PBE+D3(BJ) gives a neutral missing Nb atom in ordered Ta0.5Nb0.5S1.5Se0.5 (P3m1) (24-atom cell) a DOS near EF (about ±0.4 eV) of 0.613 states/eV per atom. DFT-PBE gives ordered InGa0.5Al0.5O3 (Cm) a calculated VBM–CBM gap of 1.41 eV. DFT-r2SCAN gives AlCu(11-20) surface (R-3m) (9.6 Å film) a DOS near EF (about ±0.2 eV) of 0.348 states/eV per atom. DFT-PBE gives ordered Rb0.5Li0.5F(001) surface (C2/c) (3.9 Å film) an electron affinity (EA) of 1.04 eV.